Calculated properties

Ta4Nb3 (R-3m, no. 166) / r2SCAN / electronic DOS in a window of about ±0.4 eV centered on the Fermi energy: 1.300 states/eV per atom
C15 PuRh2, neutral Rh vacancy, 24-atom host supercell / PBEsol / electronic DOS in a window of about ±0.4 eV centered on the Fermi energy: 2.264 states/eV per atom / spin polarization ratio near the Fermi energy: 75.29 % / total spin magnetic moment of the cell: 38.47 Bohr magnetons / maximum atom-resolved spin moment: 4.776 Bohr magnetons
Sc3Rh2PdGa3 (P31m, no. 157), neutral Pd on the Sc site, 27-atom host supercell / PBEsol / electronic DOS in a window of about ±0.4 eV centered on the Fermi energy: 0.593 states/eV per atom
GdSc3Cu16Ga4 (P-43m, no. 215) / BEEF-vdW / electronic DOS in a window of about ±0.4 eV centered on the Fermi energy: 0.256 states/eV per atom / spin polarization ratio near the Fermi energy: -1.59 % / maximum atom-resolved spin moment: 6.767 Bohr magnetons
PdNi2Sn4 (R-3m), neutral Sn vacancy (10-fold site), 28-atom cell / HSE06 / electronic DOS in a window of about ±0.4 eV centered on the Fermi energy: 0.318 states/eV per atom
Co6Al5Ge (Cmmm, no. 65), Cu dopant on a Co site (14-fold site), x_Cu = 5.56% / r2SCAN / electronic DOS in a window of about ±0.4 eV centered on the Fermi energy: 0.373 states/eV per atom / spin polarization ratio near the Fermi energy: 38.02 % / total spin magnetic moment of the cell: 8.585 Bohr magnetons / maximum atom-resolved spin moment: 0.748 Bohr magnetons
Ta2NbSi2 (P4/mbm) / PBEsol+SOC / electronic DOS in a window of about ±0.4 eV centered on the Fermi energy: 0.565 states/eV per atom
Ti2Mo2Rh (I4/mmm), Hf substituting for Mo, 1 in 10 / r2SCAN / electronic DOS in a window of about ±0.4 eV centered on the Fermi energy: 0.562 states/eV per atom